Relaxed structures from a DFT study of In on Ge's site at the perfect screw dislocation in Ge (Fd-3m)

They can include metastable forms and reference structures, such as a clean host or a free molecule. Learned potentials proposed many of the starting structures, and made any amorphous part.

The defect in the dipole's cell (Ge575In, charge -1), relaxed in r2SCAN:
576
Lattice="21.2816 -19.7002 2.0054 20.7081 19.7002 -2.014 0 0 16.0607" pbc="T T T"
Ge 30.172 10.255 -0.999
Ge 27.838 9.479 -0.771
Ge 13.868 6.903 -0.659
Ge 13.872 9.361 -0.724
Ge 25.522 6.195 -0.559
Ge 16.19 10.204 -0.583
Ge 23.175 10.286 -0.564
Ge 25.487 13.591 -0.604
Ge 18.554 6.137 -0.487
Ge 20.868 6.983 -0.476
Ge 20.857 9.443 -0.521
Ge 16.188 12.663 -0.549
Ge 23.166 12.748 -0.513
Ge 18.502 13.508 -0.471
Ge 18.586 3.679 -0.341
Ge 18.475 15.967 -0.337
Ge 20.781 16.823 -0.312
Ge 20.717 19.279 -0.056
Ge 14.19 -0.475 0.049
Ge 16.448 0.379 -0.033
Ge 40.811 0.405 0.002
Ge 5.837 0.473 0.085
Ge 30.088 0.559 0.274
Ge 25.754 -3.662 0.409
Ge 14.115 -2.939 0.374
Ge 5.716 2.921 0.373
Ge 36.161 3.65 0.399
Ge 28.072 -2.814 0.55
In 33.746 2.743 0.632
Ge 8.049 3.67 0.628
Ge 11.826 -6.297 0.749
Ge 11.836 -3.877 0.668
Ge 8.047 6.149 0.732
Ge 30.462 -6.974 0.87
Ge 31.353 6.964 0.889
Ge 10.361 9.418 1.011
Ge 31.356 9.426 0.955
Ge 9.47 -6.985 1.087
Ge 10.361 6.951 1.091
Ge 32.777 -6.169 1.228
Ge 28.997 6.275 1.221
Ge 12.697 10.192 1.237
Ge 32.778 -3.69 1.321
Ge 28.986 3.853 1.299
Ge 26.678 10.289 1.289
Ge 26.674 12.758 1.349
Ge 7.063 -2.773 1.44
Ge 12.754 2.798 1.405
Ge 15.052 6.106 1.398
Ge 17.363 9.399 1.442
Ge 24.35 9.471 1.425
Ge 22.042 6.168 1.539
Ge 17.372 6.941 1.493
Ge 24.358 7.011 1.46
Ge 19.68 10.243 1.486
Ge 19.669 12.702 1.53
Ge 15.018 13.471 1.452
Ge 21.982 13.547 1.52
Ge 4.748 -3.641 1.564
Ge 35.119 -2.956 1.596
Ge 26.706 2.922 1.588
Ge 15.072 3.644 1.55
Ge 10.754 -0.568 1.673
Ge 19.76 2.856 1.702
Ge 22.065 3.707 1.679
Ge 21.949 16.004 1.664
Ge 34.973 -0.508 1.838
Ge 26.638 0.458 1.911
Ge 17.542 -0.455 2.036
Ge 24.38 -0.396 1.993
Ge 2.291 0.439 1.988
Ge 12.971 0.369 1.964
Ge 19.843 0.402 1.982
Ge 37.29 0.381 1.976
Ge 6.973 -0.339 2.115
Ge 20.045 -16.838 2.273
Ge 22.35 -15.985 2.296
Ge 22.24 -3.695 2.303
Ge 17.595 -2.912 2.278
Ge 24.544 -2.842 2.346
Ge 22.321 -13.526 2.434
Ge 19.96 -6.993 2.439
Ge 22.273 -6.151 2.449
Ge 15.287 -3.757 2.383
Ge 37.3 2.838 2.356
Ge 4.547 3.741 2.387
Ge 17.669 -12.741 2.478
Ge 24.636 -12.685 2.51
Ge 17.661 -10.288 2.53
Ge 24.635 -10.224 2.544
Ge 19.974 -9.449 2.484
Ge 15.3 -6.214 2.523
Ge 15.367 -13.601 2.571
Ge 26.957 -6.921 2.619
Ge 10.625 -2.893 2.614
Ge 12.983 -9.502 2.737
Ge 26.951 -9.379 2.685
Ge 12.987 -7.051 2.743
Ge 29.313 -3.648 2.688
Ge 29.294 -6.123 2.812
Ge 9.202 3.006 2.762
Ge 32.457 3.691 2.763
Ge 30.1 0.613 2.928
Ge 32.521 6.135 2.852
Ge 9.103 0.597 3.047
Ge 30.175 10.267 3.022
Ge 33.983 -7.055 3.234
Ge 8.298 -6.127 3.165
Ge 11.55 6.113 3.17
Ge 8.314 -3.653 3.284
Ge 31.624 -2.882 3.348
Ge 30.149 3.023 3.265
Ge 11.553 3.642 3.315
Ge 27.844 7.019 3.291
Ge 13.866 9.396 3.298
Ge 27.844 9.479 3.277
Ge 13.873 6.931 3.364
Ge 16.193 10.207 3.436
Ge 23.173 10.277 3.448
Ge 25.484 13.578 3.397
Ge 18.548 6.127 3.525
Ge 25.522 6.2 3.466
Ge 20.863 6.975 3.534
Ge 20.855 9.434 3.49
Ge 16.185 12.664 3.469
Ge 23.165 12.737 3.498
Ge 18.496 13.516 3.546
Ge 36.289 -3.775 3.594
Ge 3.544 -2.837 3.633
Ge 16.264 2.816 3.617
Ge 25.539 3.742 3.593
Ge 38.59 -2.911 3.694
Ge 23.235 2.893 3.709
Ge 18.576 3.668 3.669
Ge 18.471 15.977 3.683
Ge 20.777 16.826 3.709
Ge 38.528 -0.449 3.926
Ge 27.975 -0.336 3.865
Ge 3.379 -0.392 3.985
Ge 21.007 -0.421 4.022
Ge 16.31 0.37 3.988
Ge 23.29 0.438 3.99
Ge 33.967 0.392 3.986
Ge 40.834 0.402 3.989
Ge 20.693 19.28 3.987
Ge 13.99 -0.491 4.099
Ge 5.637 0.46 4.067
Ge 23.526 -16.807 4.276
Ge 18.897 -16.031 4.338
Ge 18.765 -3.732 4.303
Ge 21.07 -2.877 4.278
Ge 31.756 -0.556 4.293
Ge 18.789 -6.19 4.44
Ge 25.747 -3.639 4.421
Ge 14.112 -2.939 4.387
Ge 5.715 2.923 4.39
Ge 36.059 3.643 4.417
Ge 18.837 -13.568 4.461
Ge 25.809 -13.502 4.52
Ge 21.152 -12.719 4.454
Ge 21.144 -10.258 4.495
Ge 23.462 -9.415 4.537
Ge 16.474 -7.031 4.519
Ge 23.455 -6.953 4.483
Ge 28.062 -2.773 4.537
Ge 14.159 -12.797 4.626
Ge 16.477 -9.49 4.553
Ge 25.775 -6.106 4.58
Ge 11.779 -3.689 4.644
Ge 33.723 2.821 4.603
Ge 28.129 -12.686 4.695
Ge 14.162 -10.34 4.694
Ge 28.131 -10.228 4.709
Ge 11.78 -6.168 4.749
Ge 7.994 3.859 4.684
Ge 8.002 6.279 4.763
Ge 30.468 -6.983 4.89
Ge 31.346 6.985 4.907
Ge 30.459 -9.444 4.964
Ge 10.365 9.429 5.025
Ge 31.347 9.44 4.98
Ge 9.464 -6.967 5.112
Ge 10.357 6.968 5.099
Ge 32.823 -6.291 5.224
Ge 32.832 -3.869 5.296
Ge 29.035 6.16 5.257
Ge 12.694 10.212 5.28
Ge 26.659 10.315 5.303
Ge 7.074 -2.815 5.42
Ge 29.01 3.679 5.377
Ge 15.051 6.088 5.41
Ge 24.343 9.472 5.442
Ge 26.657 12.771 5.369
Ge 12.765 2.758 5.451
Ge 17.372 6.93 5.509
Ge 24.348 7.012 5.477
Ge 17.366 9.391 5.455
Ge 19.683 10.241 5.498
Ge 19.674 12.702 5.54
Ge 15.016 13.486 5.467
Ge 21.991 13.549 5.531
Ge 4.756 -3.662 5.564
Ge 35.112 -2.934 5.591
Ge 26.69 2.924 5.621
Ge 15.08 3.621 5.569
Ge 22.033 6.171 5.554
Ge 9.073 0.55 5.688
Ge 19.753 2.858 5.713
Ge 22.058 3.713 5.69
Ge 21.963 16.009 5.674
Ge 35.181 -0.466 5.903
Ge 26.833 0.474 5.895
Ge 17.536 -0.457 6.001
Ge 6.857 -0.387 5.979
Ge 24.515 -0.389 6.004
Ge 19.819 0.403 5.97
Ge 37.442 0.378 6.001
Ge 12.855 0.324 6.128
Ge 2.287 0.436 6.057
Ge 20.074 -16.844 6.297
Ge 22.372 -15.994 6.316
Ge 22.248 -3.689 6.322
Ge 17.587 -2.911 6.284
Ge 22.331 -13.533 6.448
Ge 15.282 -3.761 6.402
Ge 24.56 -2.836 6.373
Ge 37.272 2.824 6.352
Ge 4.549 3.741 6.404
Ge 17.657 -12.758 6.494
Ge 24.644 -12.69 6.526
Ge 17.65 -10.297 6.545
Ge 19.968 -9.454 6.502
Ge 19.96 -6.995 6.458
Ge 15.3 -6.218 6.53
Ge 22.276 -6.149 6.467
Ge 15.336 -13.597 6.598
Ge 24.635 -10.231 6.559
Ge 26.952 -6.949 6.627
Ge 9.205 2.874 6.628
Ge 12.977 -9.496 6.721
Ge 26.96 -9.415 6.693
Ge 12.978 -7.036 6.707
Ge 29.273 -3.657 6.674
Ge 32.511 3.638 6.735
Ge 29.275 -6.129 6.821
Ge 10.627 -3.021 6.778
Ge 32.517 6.116 6.84
Ge 31.72 -0.606 6.937
Ge 30.166 10.267 7.04
Ge 10.726 -0.612 7.062
Ge 8.277 -6.124 7.191
Ge 31.626 -3.018 7.221
Ge 11.53 6.108 7.176
Ge 33.976 -7.03 7.297
Ge 8.275 -3.655 7.332
Ge 11.514 3.634 7.297
Ge 27.831 7.034 7.261
Ge 13.873 9.36 7.303
Ge 27.834 9.485 7.264
Ge 30.195 2.882 7.39
Ge 13.868 6.902 7.369
Ge 16.191 10.201 7.443
Ge 25.487 13.592 7.426
Ge 18.554 6.135 7.543
Ge 25.519 6.197 7.475
Ge 20.857 9.443 7.509
Ge 23.175 10.287 7.465
Ge 16.19 12.66 7.474
Ge 23.166 12.748 7.517
Ge 36.276 -3.755 7.597
Ge 3.568 -2.841 7.637
Ge 16.28 2.825 7.643
Ge 25.523 3.739 7.622
Ge 20.867 6.983 7.554
Ge 18.502 13.508 7.557
Ge 38.582 -2.908 7.718
Ge 23.22 2.893 7.72
Ge 18.584 3.678 7.688
Ge 18.477 15.967 7.692
Ge 20.783 16.822 7.716
Ge 33.852 0.328 7.866
Ge 38.526 -0.454 8.001
Ge 3.521 -0.393 8.006
Ge 20.981 -0.422 8.01
Ge 27.853 -0.384 8.031
Ge 16.448 0.379 7.998
Ge 23.282 0.435 7.957
Ge 40.81 0.404 8.032
Ge 20.719 19.278 7.972
Ge 14.191 -0.475 8.08
Ge 5.839 0.473 8.114
Ge 23.527 -16.806 8.309
Ge 18.873 -16.023 8.326
Ge 18.756 -3.727 8.314
Ge 21.062 -2.876 8.289
Ge 30.071 0.553 8.322
Ge 25.752 -3.663 8.44
Ge 14.115 -2.938 8.404
Ge 5.723 2.921 8.404
Ge 36.073 3.62 8.431
Ge 18.839 -13.565 8.473
Ge 25.812 -13.501 8.546
Ge 21.153 -12.722 8.462
Ge 21.143 -10.263 8.507
Ge 23.46 -9.42 8.55
Ge 16.465 -7.032 8.535
Ge 23.452 -6.961 8.499
Ge 18.78 -6.187 8.454
Ge 14.145 -12.778 8.647
Ge 16.471 -9.492 8.569
Ge 25.772 -6.125 8.593
Ge 28.07 -2.815 8.585
Ge 33.756 2.76 8.57
Ge 14.143 -10.309 8.708
Ge 11.836 -3.875 8.699
Ge 8.054 3.67 8.659
Ge 28.125 -12.665 8.762
Ge 28.128 -10.211 8.755
Ge 11.825 -6.295 8.78
Ge 8.048 6.149 8.762
Ge 30.463 -6.97 8.9
Ge 31.35 6.973 8.919
Ge 30.464 -9.438 8.981
Ge 10.361 9.418 9.04
Ge 31.355 9.435 8.989
Ge 9.468 -6.976 9.123
Ge 10.362 6.951 9.12
Ge 32.778 -6.168 9.255
Ge 28.988 3.858 9.338
Ge 28.996 6.279 9.253
Ge 12.698 10.19 9.264
Ge 26.673 10.294 9.322
Ge 32.777 -3.689 9.354
Ge 12.754 2.799 9.434
Ge 15.051 6.107 9.428
Ge 26.672 12.762 9.381
Ge 7.063 -2.771 9.469
Ge 17.372 6.941 9.522
Ge 24.353 7.015 9.492
Ge 17.363 9.4 9.471
Ge 24.347 9.474 9.456
Ge 19.679 10.244 9.515
Ge 15.018 13.47 9.468
Ge 21.982 13.547 9.55
Ge 4.75 -3.64 9.594
Ge 35.11 -2.938 9.613
Ge 26.705 2.923 9.626
Ge 15.071 3.645 9.58
Ge 22.039 6.168 9.57
Ge 19.668 12.703 9.56
Ge 10.755 -0.566 9.703
Ge 19.754 2.855 9.732
Ge 22.056 3.708 9.709
Ge 21.949 16.005 9.694
Ge 34.978 -0.488 9.902
Ge 26.634 0.457 9.947
Ge 24.376 -0.398 10.026
Ge 2.293 0.438 10.016
Ge 12.972 0.37 9.994
Ge 19.842 0.402 10.013
Ge 37.3 0.374 10.015
Ge 17.541 -0.455 10.067
Ge 6.973 -0.338 10.145
Ge 20.038 -16.84 10.304
Ge 22.346 -15.986 10.326
Ge 22.236 -3.7 10.333
Ge 17.595 -2.912 10.308
Ge 15.287 -3.757 10.413
Ge 24.541 -2.845 10.377
Ge 37.252 2.823 10.392
Ge 4.55 3.74 10.414
Ge 22.32 -13.527 10.464
Ge 17.654 -12.769 10.508
Ge 24.635 -12.686 10.541
Ge 19.963 -9.463 10.514
Ge 19.954 -7.003 10.469
Ge 22.268 -6.158 10.479
Ge 15.331 -13.61 10.602
Ge 17.645 -10.307 10.56
Ge 24.633 -10.226 10.574
Ge 26.955 -6.924 10.65
Ge 15.3 -6.214 10.554
Ge 10.625 -2.89 10.645
Ge 26.95 -9.382 10.715
Ge 29.309 -3.654 10.72
Ge 32.554 3.635 10.695
Ge 12.983 -9.498 10.769
Ge 12.987 -7.047 10.774
Ge 29.292 -6.128 10.843
Ge 9.204 3.007 10.794
Ge 32.54 6.109 10.846
Ge 30.1 0.593 10.966
Ge 30.168 10.281 11.046
Ge 9.104 0.597 11.077
Ge 8.294 -6.117 11.197
Ge 11.55 6.114 11.201
Ge 33.982 -7.058 11.26
Ge 8.313 -3.646 11.315
Ge 30.199 3.005 11.258
Ge 11.555 3.643 11.345
Ge 27.843 7.022 11.324
Ge 13.865 9.398 11.328
Ge 27.842 9.482 11.307
Ge 31.621 -2.897 11.382
Ge 13.874 6.932 11.394
Ge 25.482 13.58 11.429
Ge 25.52 6.203 11.495
Ge 20.853 9.436 11.521
Ge 16.191 10.212 11.463
Ge 23.17 10.279 11.479
Ge 16.182 12.67 11.495
Ge 23.163 12.739 11.529
Ge 36.289 -3.778 11.606
Ge 16.262 2.818 11.648
Ge 25.526 3.744 11.62
Ge 18.546 6.13 11.555
Ge 20.861 6.977 11.565
Ge 18.496 13.516 11.575
Ge 38.59 -2.912 11.722
Ge 3.544 -2.836 11.662
Ge 23.226 2.893 11.735
Ge 18.573 3.67 11.7
Ge 18.469 15.977 11.713
Ge 20.775 16.827 11.738
Ge 27.97 -0.342 11.9
Ge 38.535 -0.452 11.966
Ge 3.379 -0.392 12.015
Ge 16.309 0.371 12.019
Ge 23.287 0.439 12.022
Ge 33.966 0.366 12.042
Ge 40.838 0.4 12.016
Ge 20.693 19.281 12.018
Ge 13.99 -0.49 12.129
Ge 21.005 -0.423 12.052
Ge 5.637 0.46 12.096
Ge 23.529 -16.808 12.302
Ge 18.861 -16.032 12.35
Ge 18.764 -3.733 12.333
Ge 21.07 -2.878 12.309
Ge 31.75 -0.581 12.335
Ge 14.113 -2.938 12.418
Ge 5.714 2.923 12.42
Ge 18.83 -13.57 12.494
Ge 21.147 -12.724 12.482
Ge 21.139 -10.262 12.525
Ge 16.474 -7.032 12.549
Ge 23.451 -6.957 12.513
Ge 18.788 -6.192 12.471
Ge 25.742 -3.644 12.451
Ge 36.062 3.635 12.471
Ge 25.809 -13.503 12.55
Ge 16.477 -9.492 12.585
Ge 23.458 -9.42 12.566
Ge 25.771 -6.112 12.61
Ge 28.058 -2.782 12.569
Ge 33.733 2.798 12.608
Ge 14.163 -12.792 12.662
Ge 28.13 -12.689 12.724
Ge 14.161 -10.335 12.727
Ge 28.129 -10.232 12.739
Ge 11.78 -3.687 12.675
Ge 7.993 3.859 12.714
Ge 11.78 -6.166 12.781
Ge 8.002 6.279 12.793
Ge 30.465 -6.989 12.921
Ge 31.351 6.978 12.914
Ge 30.458 -9.449 12.994
Ge 31.347 9.437 12.986
Ge 9.461 -6.957 13.14
Ge 10.357 6.968 13.13
Ge 10.365 9.428 13.057
Ge 32.822 -6.304 13.253
Ge 32.832 -3.887 13.326
Ge 29.043 6.15 13.277
Ge 12.694 10.211 13.312
Ge 26.658 10.316 13.334
Ge 29.025 3.668 13.382
Ge 15.05 6.09 13.442
Ge 26.656 12.772 13.4
Ge 7.073 -2.813 13.452
Ge 12.764 2.759 13.483
Ge 17.37 6.935 13.539
Ge 24.347 7.013 13.507
Ge 17.363 9.397 13.486
Ge 24.343 9.473 13.472
Ge 19.682 10.242 13.529
Ge 15.018 13.481 13.5
Ge 4.754 -3.66 13.596
Ge 35.122 -2.968 13.608
Ge 26.694 2.924 13.63
Ge 15.08 3.623 13.6
Ge 22.033 6.172 13.583
Ge 19.672 12.703 13.571
Ge 21.989 13.551 13.562
Ge 9.072 0.55 13.719
Ge 19.751 2.858 13.743
Ge 22.056 3.713 13.72
Ge 21.959 16.011 13.705
Ge 35.198 -0.522 13.931
Ge 26.834 0.476 13.928
Ge 17.536 -0.457 14.031
Ge 6.856 -0.386 14.011
Ge 24.516 -0.389 14.034
Ge 19.819 0.403 14
Ge 37.441 0.378 14.035
Ge 2.287 0.436 14.086
Ge 12.854 0.324 14.158
Ge 20.064 -16.844 14.307
Ge 22.364 -15.996 14.331
Ge 17.587 -2.911 14.314
Ge 15.283 -3.761 14.431
Ge 22.248 -3.69 14.352
Ge 24.56 -2.836 14.403
Ge 37.308 2.83 14.394
Ge 4.543 3.74 14.43
Ge 22.328 -13.536 14.476
Ge 17.654 -12.76 14.529
Ge 19.967 -9.456 14.533
Ge 19.96 -6.996 14.489
Ge 22.276 -6.15 14.497
Ge 15.334 -13.602 14.636
Ge 24.641 -12.694 14.555
Ge 17.649 -10.299 14.578
Ge 24.63 -10.237 14.588
Ge 15.3 -6.218 14.56
Ge 26.954 -9.425 14.723
Ge 12.979 -7.037 14.736
Ge 26.943 -6.963 14.657
Ge 29.258 -3.685 14.702
Ge 9.203 2.874 14.66
Ge 32.483 3.663 14.692
Ge 12.977 -9.497 14.754
Ge 10.627 -3.021 14.809
Ge 32.504 6.116 14.848
Ge 29.263 -6.149 14.852
Ge 31.718 -0.663 14.966
Ge 10.725 -0.612 15.093
Ge 8.277 -6.123 15.222
Ge 31.603 -3.058 15.245
Ge 11.529 6.108 15.208
Ge 33.976 -7.032 15.33
Ge 11.513 3.635 15.328
Ge 27.836 7.028 15.286
Ge 8.275 -3.655 15.363
Ge 30.196 2.891 15.396
Ge 36.278 -3.764 15.631
Ge 25.53 3.737 15.641
Ge 38.581 -2.91 15.749
Ge 3.565 -2.84 15.669
Ge 16.281 2.825 15.675
Ge 23.224 2.893 15.745
Ge 33.853 0.25 15.829
Ge 38.528 -0.456 16.032
Ge 3.519 -0.391 16.038
Ge 20.982 -0.422 16.039
Ge 23.283 0.435 15.986
Ge 27.867 -0.38 16.059
Ge 23.519 -16.806 16.331
Ge 18.894 -16.023 16.343
Ge 18.757 -3.727 16.344
Ge 21.063 -2.876 16.32
Ge 18.843 -13.564 16.506
Ge 21.155 -12.72 16.492
Ge 21.145 -10.261 16.538
Ge 23.453 -6.96 16.529
Ge 18.781 -6.186 16.485
Ge 25.81 -13.502 16.575
Ge 16.471 -9.491 16.602
Ge 23.461 -9.419 16.58
Ge 16.465 -7.032 16.565
Ge 25.772 -6.125 16.622
Ge 14.142 -12.787 16.687
Ge 14.145 -10.317 16.739
Ge 28.123 -12.666 16.793
Ge 28.126 -10.213 16.786
Ge 30.462 -9.44 17.013
